First-principles data

| crystal | system | theory | remark | result |
|---|---|---|---|---|
| reaction Mo(PhEt)2* + O* → Mo(cyclo[C(CHCH3)CHCHCHCHCH])(PhEt)* + OH* on Mo(110) precovered with 9.1 O per nm² | 1.75 nm² cell, PhEt: ethylbenzene | harmonic transition-state theory on r2SCAN+rVV10//rev-vdW-DF2 | the same calculation in rev-vdW-DF2 missed its lab check on clean surfaces' barriers; includes a transfer of charge that depends on the cell, and is probably overstated; may be too fast, as any rise to the separated fragments isn't counted | log10 of the forward rate constant in s⁻¹ (200 °C, per site at unit coverages) -9.4; log10 of the forward rate constant in s⁻¹ (300 °C, per site at unit coverages) -5.6; log10 of the forward rate constant in s⁻¹ (400 °C, per site at unit coverages) -3.0 |
| hydrogen segregated at the Rh(111)∥N-terminated wz-AlN(0001̄) coincidence interface | areal solute density 1/0.75 nm⁻², commensurate 4:3 surface cells, θ = 30°, ε(AlN) = -0.1%, -0.1% | RPBE | not checked against measurements; an idealized interface, with no sites tried inside the AlN | segregation energy from an interstitial site in bulk Rh (negative if bound) (most stable site) -0.13 eV |
| the fcc Cu(111) / 7.5 C atoms per nm² / fcc Cu(111) junction | listed from the bottom up, close-packed rows parallel, the two leads twinned | PBEsol | the same calculation in r2SCAN missed its lab check; an idealized interface; a lower structure may exist | work of separation (at the weakest cut) 2.69 J/m² |
| (0001) face of beta-Si₃N₄ carrying 6.0 NH₂ and 6.0 NH groups per square nanometer | etch step (*N)SnF3 + HF(g) → *NH + SnF4(g) (HF breaking the last Sn-N back bond; once the site has reacted with 2 HF; Sn in place of the reacting Si atom; the site also has a dative bond to *NH; the site also has a dative bond to *NH2), simulation cell of 1.50 nm² | r2SCAN+rVV10 | this method missed its lab check on barriers | activation barrier (from the adsorbed state) 1.12 eV; transition-state energy (relative to the separated reactants) 0.36 eV; reverse barrier (from the adsorbed products) 1.72 eV; overall barrier (largest rise from any state to a later one, desorption included) 2.80 eV |
| the aqueous conversion of [AsO2(H3SiO4)(OH)]⁻ (tetrahedral, singlet, ligand bound by 1 O, protonated at O ×3) to [As(H3SiO4)(OH)5]⁻ (octahedral, singlet, ligand bound by 1 O, protonated at O ×3) | balanced by liquid water; ligand, in any protonation state: silicate | PBE0-D3(BJ)/SMD//B3LYP-D4 with no outer waters | not checked against measurements | standard Gibbs energy change at 25 °C 42.9 kJ/mol |
| gas-phase dissociative electron attachment e⁻ + InBr3(PMe3) → InBr3⁻ + PMe3 | - | PBE0-D3(BJ)//ωB97X-D3(BJ) | not checked against measurements | thermochemical threshold energy at 0 K -0.91 eV |
| c-silicon | Sb(Si)–Nᵢ center, spin state with total moment 0 μB for defect charge +2 and 1 μB for defect charge +1 | r2SCAN | one charge would lose its carrier to a band; such energies were too low in their lab check | vertical emission energy if radiative (electron capture at charge +2) 0.75 eV |
| SiN(C(CH₃)(NCH(CH₃)₂))(CH(CH₃)₂) adsorbed on the Si termination of CoSi₂(111) | - | rev-vdW-DF2 | - | shortest bond from adsorbate N to surface Si 1.90 Å; shortest bond from adsorbate Si to surface Co 2.39 Å; shortest bond from adsorbate Si to surface Si 2.42 Å; longest C-C bond length within the adsorbate 1.53 Å; longest C-N bond length within the adsorbate 1.50 Å; N-Si bond length within the adsorbate 1.80 Å |
| silanol-terminated SiO₂ (α-cristobalite, (101) face) with 4.9 single ≡Si–OH sites per nm² | C atom (in C9H17HfN2; bonded to 3 H and N; one of 4 alike) of the adsorbed product of the step O-H* + HfCp(NMe2)3 → O-Hf(C5H5)(NMe2)2* + HNMe2, coverage 0.61 × 10¹⁴ cm⁻² | r2SCAN+rVV10 | the product may have lower forms | shortest bond length C-H 1.09 Å; longest bond length C-H 1.10 Å; bond length C-N 1.44 Å; height above the adsorbate-free surface's top heavy atom 3.0 Å |
| the gas-phase dissociative ionization e⁻ + GeOCl → GeCl + O⁺ + 2 e⁻ | - | CCSD(T)//ωB97X-D3(BJ) | not checked against measurements | thermochemical threshold energy at 0 K 17.57 eV |
| amorphous indium-gallium oxide (1:2 In:Ga) | O atom (bonded to 2 In and 2 Ga; 3.62 Å from the defect) at interstitial H (charge +1; as a hydroxyl; nearest metals Ga at 2.3 Å, In at 2.5 Å, Ga at 2.7 Å, Ga at 2.8 Å and In at 3.1 Å) | r2SCAN | not checked against measurements; a learned potential made the glass; without the cell's charged background, about 0.2 eV higher per unit of positive charge; with the core hole its sign may differ | initial-state O 1s binding-energy shift (relative to its element's mean in the defect-free film) -0.04 eV; initial-state O 1s binding-energy shift (relative to the same atom without the defect) 0.10 eV |
| wurtzite AlN doped with 8.33% Gd on the cation sites | (0001) thin film under -1% biaxial strain, one quasirandom Al₄₄Gd₄N₄₈ supercell, monodomain state | r2SCAN+rVV10 | - | clamped-ion piezoelectric constant e33 -0.54 C/m²; internal-strain part of the piezoelectric constant e33 1.95 C/m²; clamped-ion elastic constant C33 455 GPa |
| nitrided 4H-SiC/SiO₂ stack with (0001) and (000-1) interfaces | Si dangling bond (backed by three C) (charge +1; 1.1 Å into the 4H-SiC from the interface at the Si face (0001) of 4H-SiC; nearest its centre are Si at 0.0 Å, C at 1.8 Å and C at 1.8 Å) in a stack | PBEsol on HSE06 geometries | atoms' shifts narrowly missed their lab check; one small model of the interface | initial-state Si 2p binding-energy shift caused by the defect (one atom 0.0 Å from the defect's centre) 1.71 eV; initial-state C 1s binding-energy shift caused by the defect (mean over 2 atoms 1.8 Å from the defect's centre, the lower in value of 2 sorts there) 0.96 eV; initial-state C 1s binding-energy shift caused by the defect (one atom 1.8 Å from the defect's centre, the higher in value of 2 sorts there) 1.05 eV; initial-state Si 2p binding-energy shift caused by the defect (one atom 2.8 Å from the defect's centre) 0.73 eV; initial-state Si 2p binding-energy shift caused by the defect (mean over 2 atoms 2.9 Å from the defect's centre) 0.68 eV; initial-state Si 2p binding-energy shift caused by the defect (mean over 5 atoms 3.1 Å from the defect's centre) 0.52 eV |
| isolated He⁰–S⁰ atom pair | spin-polarized (unrestricted), lowest state found | scalar-relativistic r2SCAN | - | net number of unpaired spins (0.6 Å apart) 0.00; net number of unpaired spins (0.7 Å apart) 0.00; net number of unpaired spins (0.8 Å apart) 0.00; net number of unpaired spins (0.9 Å apart) 0.00; net number of unpaired spins (1 Å apart) 0.00; net number of unpaired spins (1.1 Å apart) 0.00 |
| Ti_5 on clean β-Mo₂N(001) | - | PBEsol | the same calculation in r2SCAN+rVV10 missed its lab check; reactions weren't searched for, so a lower one may exist | energy of a form that breaks surface bonds, relative to the lowest intact form -1.65 eV |
| amorphous HfO2 with 6.7 OH per nm² | reaction Hf(NMe2)4 → HfC8H24N4(H)* (in which the surface's O-H bond parts, with what it took from the surface in brackets; Hf(NMe2)4 = tetrakis(dimethylamido)hafnium) at a full inhibitor layer of butylphosphonic acid (bound by BuPO3H2 + OH* → PC4H10O3* + H2O; 3.3 per nm²), 1.19 nm² cell | r2SCAN+rVV10 | not checked against measurements; a product has no bond to the surface, and might desorb; one patch of a glass that a learned potential made | reaction energy (from the separated reactants to the adsorbed products) 0.15 eV |